DFT results

Within r2SCAN meta-GGA, a (11-20)-oriented surface of hexagonal BaIr in P6_3/mmc (10.9 Å thick film) is found to have a N(E) within ~0.2 eV of E_F of 1.129 states/eV per atom.